DFT results

OH-terminated amorphous SiO2 (4.1 OH nm⁻²), reaction O-H* + Mo(C6H6)2 → O-Mo(C6H6)(C6H6·H)* at a full inhibitor layer of bis(dimethylamino)dimethylsilane (bound by SiMe2(NMe2)2 + H* → SiC4H12N* + C2H7N; 2.1 per nm²), surface cell area 1.45 nm², p = 10 Pa by transition-state theory on HSE06-D3(BJ)//r²SCAN+rVV10 (remark: not checked against measurements; a structure isn't fully relaxed; one patch of a glass that a learned potential made; the product can fall back, so it assumes a further step that takes 1 s; the slab has a lower form; with estimated vibrations) → log10 of the net rate per site in s⁻¹ at 150 °C, for this reaction in the absence of competing ones -28.9, log10 of the net rate per site in s⁻¹ at 250 °C, for this reaction in the absence of competing ones -26.1, log10 of the net rate per site in s⁻¹ at 350 °C, for this reaction in the absence of competing ones -24.1